Compound & Space group & System & Theory & Remark & Result \\
\hline
AlH2(Me-amd) adsorbed on Al/Cu-terminated η2-CuAl(001) (axes b < c < a) & - & Me-amd: N,N'-dimethylacetamidinate & optB88-vdW//rev-vdW-DF2 & the same calculation in rev-vdW-DF2 missed its lab check & adsorption energy ΔE$_{ads}$ (exothermic negative) -2.49 eV; formation energy relative to Al(s), CH$_4$(g), NH$_3$(g) and H$_2$(g) 1.34 eV \\
Zr located at the Σ7 (0001) twist grain boundary of hcp Ru & - & one solute atom per 1.33 nm² & RPBE & the same calculation in r2SCAN missed its lab check & segregation energy at the most stable site, relative to a substitutional site in bulk Ru (negative = favorable segregation) -0.58 eV \\
hydroxylated m-HfO$_2$(001) with 7.6 bridging OH/nm² & - & band of the antisymmetric Hf-O stretch of O bonded to two Hf and Mo (mixed with the antisymmetric Mo-O stretch of O bonded to two Hf and Mo; the higher in wavenumber of 2 such; one mode per cell) at the reacting site after the step O-H* + O-MoO2Cl* → (O)2MoO2* + HCl (earlier: MoO2Cl2 binds at O-H and loses Cl as HCl), 1.1 nm² cell & PBEsol & such values missed their lab check in r2SCAN+rVV10; the product may have lower forms & ν̃_harm 637 cm-1 \\
Pca2_1 Hf$_{0.5}$Zr$_{0.5}$O$_2$ (111) slab in vacuum (6 cation layers) & - & polar axis c, Hf and Zr in alternate planes, with 1 × (OH⁻ added on the positive face and H⁺ added on the negative face), doped with 2 La for Hf and 1 O vacancy per 45 Å² cell, dopants in the outermost cation layer at the polarization's positive face & r²SCAN on r²SCAN+rVV10 geometries & the same calculation in r2SCAN+rVV10 missed its lab check; the doped film is only metastable with the dopants in the middle & segregation energy, E(La at site) − E(La at slab centre) -1.356 eV per La \\
bare wurtzite ZnO(10-10) & - & reaction AlCl3 → AlCl2* + Cl* (dissociative adsorption), 1.34 nm² cell & rev-vdW-DF2//r²SCAN+rVV10 & r2SCAN+rVV10 missed its lab check on barriers & activation energy from the adsorbed state 0.27 eV; transition state energy E$_{TS}$ referenced to the non-interacting reactants -3.10 eV; backward energy barrier 0.21 eV \\
a free-standing (100) film of 6 cation layers cut from monoclinic (P21/c) Hf0.5Zr0.5O2 & - & Hf and Zr in alternate planes, with 1 × (O replaced by 2 F) on each face per 27 Å² cell & HSE06 on r²SCAN+rVV10 geometries & not checked against measurements; the k-mesh can miss a band edge & electron affinity E$_{vac}$ − E$_C$ (bulk E$_C$, avg. of both faces) 4.51 eV \\
non-crystalline SiO$_2$ carrying 4.1 OH per nm² of surface & - & N atom (in a molecule with no bond to the surface; bonded to 2 H and C; accepting an H bond from O, donating an H bond to O) of intact adsorbed MeNH2, coverage 0.69 per nm² & PBEsol ΔSCF on r²SCAN+rVV10 geometries & not checked against measurements; one small patch, and a learned potential made the glass; the surface is metastable, as it has a lower form & core-level N 1s binding-energy shift (relative to N bonded to 2 H and C in gaseous MeNH2) 0.30 eV \\
Ta/N co-substituted tetragonal Hf$_{0.5}$Zr$_{0.5}$O$_2$ of space group P42/nmc, with Ta on 12.5% of cation sites and N on 6.25% of anion sites & - & stress-free, one quasi-random Hf14Zr14Ta4O60N4 cell & r²SCAN+rVV10 & not checked against measurements; the tetragonal cell is distorted, and is tetragonal only on average; the atoms moved further after the cell was relaxed, which leaves some stress & Hill bulk modulus, B$_H$ 191 GPa; shear modulus (Voigt–Reuss–Hill average) 57 GPa \\
initially bare GaN(10-10), after adsorbing 12.2 Cl per nm² & - & reaction Cl(g) → Cl(surface), 0.99 nm² cell & r²SCAN+rVV10 & not checked against measurements; a rebuilt layer, which a real surface needn't reach & mean reaction energy between zero coverage and this coverage -2.80 eV \\
Si(OH)$_3$-NH$_2$ cluster (model of Si3N4) at the intermediate of aqueous Si-N bond cleavage by NH$_3$ & - & 3 further explicit waters, etchant at 1 mol/L, associative path; at this point: adduct & ωB97M-V/SMD//B3LYP-D4 & - & Wiberg bond index of the Si–N bond to the leaving group 0.42; central Si atomic charge (IAO) 1.82 e; partial charge on the leaving nitrogen from intrinsic atomic orbital analysis -0.76 e \\
Si2N2O & Cmc21 & Mn on Si's site, net spin 4 μB at charge -1 and 5 μB at charge -2 & HSE06 & - & mass-weighted structural difference ΔQ = (Σ m$_i$ ΔR_i²)^½ between charge states -1 and -2 2.17 amu^½ Å; largest atom displacement on changing charge state, -1/-2 0.25 angstrom \\
amorphous oxide of In and Zn in the atomic ratio 1:1 & - & In atom (bonded to 5 O; 2.74 Å from the defect) at interstitial H (charge +1; as a hydroxyl; nearest metals Zn at 2.5 Å, Zn at 2.5 Å, In at 2.7 Å, In at 3.0 Å and In at 3.0 Å) & r2SCAN & such values missed their lab check, which had only other elements; a learned potential made the glass & QCC C_Q for In-115 261 MHz; η$_Q$ 0.53 \\
Si$_3$H$_8$* splitting into SiH$_3$SiH$_2$* and SiH$_3$* on the (112) facet of tetragonal WSi$_2$, Si-terminated, with 12.9 O per nm² preadsorbed & - & 1.24 nm² cell & harmonic transition-state theory on rev-vdW-DF2 & this method missed its lab check on clean surfaces' barriers; the surface itself rearranges; the layer rearranges into a higher form than its reference, and a lower one may exist; may include a further rebuilding of the surface; a lower path may have been missed; no saddle, and the path may rise further & log₁₀(k_−1/s⁻¹), reverse step, per site with θ = 1 for each reacting adsorbate, T = 300 °C -11.6; log10 of the reactive sticking probability at 300 °C, assuming no blocking by the layer -25.1 \\
monoclinic ZrO2 & P21/c & Si on Zr's site next to interstitial O, charge +1, spin 1/2, about C1 symmetry, nucleus: Zr with 7 O at 2.06 to 2.25 Å, 3.01 Å from the atom with the most spin & PBEsol on HSE06 geometries & the sign means little, as η is near 1 & C$_Q$(⁹¹Zr) -22.6 MHz \\
Pd at the coincidence interface of Mo(110) with TiN(001) & - & one solute atom per 0.84 nm², matched at 12:10 surface cells, rotated by 26.2°, TiN strained by -1.9% and -4.1% & r2SCAN & not checked against measurements; an idealized interface, with no sites tried inside the TiN; the fracture surfaces are metastable & free-surface segregation energy of a solute from a substitutional site in bulk Mo to the TiN fracture surface (negative if bound) 0.70 eV \\
CH$_3$CH(CH$_3$)OH* dissociation to CH$_3$CH(CH$_2$)OH* and H* on the Rh(111) surface with 1.9 preadsorbed EtCp ligands per nm² & - & 1.57 nm² cell & rev-vdW-DF2 & this method missed its lab check on clean surfaces' barriers; any barrier to entering the layer is left out & E$_{TS}$ relative to the gas-phase reactant 0.10 eV \\
Ti$_5$Si$_3$ & P6$_3$/mcm, #193 & F interstitial migration, in the fastest direction, along [001] & RPBE + harmonic transition-state theory on rescaled r²SCAN geometries and vibrations & not checked against measurements & common logarithm of the diffusion constant in m² s⁻¹ at 100 °C -28.0; common logarithm of the diffusion constant in m² s⁻¹ at 400 °C -18.5; common logarithm of the diffusion constant in m² s⁻¹ at 800 °C -14.1; apparent activation energy of the diffusion coefficient at 400 °C 1.58 eV; log10 D$_0$ (D$_0$ in m²/s, T = 400 °C) -6.7 \\
bare Ag(111) & - & ordered monolayer of the sulfonic acid C4H10O3S (R-SO3H → RSO3* + ½ H2, R = butyl), 3.97 molecules per nm², 2 per cell & r²SCAN+rVV10 on rev-vdW-DF2 geometries & this kind of calculation missed its lab check; such changes were mostly too negative & overlayer-induced change in work function ΔW 0.06 eV \\
16-formula-unit anatase TiO$_2$ cell containing 1 Sb_Ti and 1 N_O & - & lowest arrangement found, stress-free, space group Pm, the ideal anatase cell's axes a ≤ b & PBEsol & not checked against measurements; includes local shifts around the defects & average a-axis polar displacement of titanium atoms 0.000 angstrom; average polar displacement of Ti along b 0.001 angstrom; average polar displacement of Ti along c 0.009 angstrom; ionic contribution to the polarization based on formal charges 1.5 μC/cm2 \\
As on Ga's site with added H near the interface of Al2O3 on cation-terminated In0.5Ga0.5As(001) & - & 3.1 Å into the In0.5Ga0.5As from interface 1, the upper cation-terminated (001) face of In0.5Ga0.5As against Al2O3 & r2SCAN & one site in one model; the passivant doesn't stay bonded at the defect; this method missed its lab check & bond length As-H (q = +1) 1.524 angstrom; arsenic–hydrogen harmonic stretching wavenumber, charge state +1 1958 cm-1; anharmonic As-H stretch wavenumber, charge state +1 1824 cm-1; harmonic As-D stretch wavenumber at charge state +1 1394 cm-1; ν$_{anh}$(As-D), charge +1 1324 cm-1 \\
amorphous In-Ga-Zn oxide (In:Ga:Zn = 1:3:2) & - & Ga atom (bonded to 4 O at 1.83 to 1.94 Å), defect-free, quenched sample 8 & HSE06 on r²SCAN geometries & such values missed their lab check; a learned potential made the glass & C_Q(⁷¹Ga) -27.8 MHz \\
amorphous indium gallium zinc oxide with an atomic ratio of In:Ga:Zn = 3:1:2 & - & O atom (bonded to 2 In and 2 Zn; to 3 In and 1 Zn without the defect; 2.53 Å from the defect) at an O vacancy with one H 3.3 Å away (charge -1; as H on metal; the missing O was bonded to 3 In and 1 Zn; the metals nearest to the vacant site are In at 1.7 Å, In at 2.1 Å, In at 2.5 Å, In at 2.7 Å and Zn at 3.7 Å) & LAK on r²SCAN geometries & such values missed their lab check; a learned potential made the glass; it may ionize in a larger cell; metals trap two of the electrons, and in HSE06 such forms are almost never as stable as charge +1 & electric quadrupole coupling constant C_Q of the O-17 nucleus 2.68 MHz \\
Si substituting for Ir at the coincidence interface of IrAl(110) with Ta-terminated WC-type TaN(0001) & - & one solute atom per 1.14 nm², matched at 9:16 surface cells, rotated by 5.9°, TaN strained by -0.4% and -4.2% & PBEsol & not checked against measurements; an idealized interface, with no sites tried inside the TaN & solute binding energy at the most stable site relative to a substitutional site in bulk IrAl, negative if bound -1.36 eV \\
Si$_{0.5}$Ge$_{0.5}$(100)-(2×1) slab whose dimer atoms each carry one H & - & N atom (in C9H17N2Zr; bonded to 2 C and Zr; one of 2 alike) of the adsorbed product of the step Si-H* + ZrCp(NMe2)3 → Si-Zr(C5H5)(NMe2)2* + HNMe2, coverage 0.82 per nm² & r²SCAN+rVV10 & one random arrangement of the alloy; the product may have lower forms & internuclear distance of the nitrogen-carbon bond 1.45 angstrom; internuclear distance of the nitrogen-zirconium bond 2.04 angstrom; z − z(top heavy atom of the adsorbate-free surface) 3.3 angstrom \\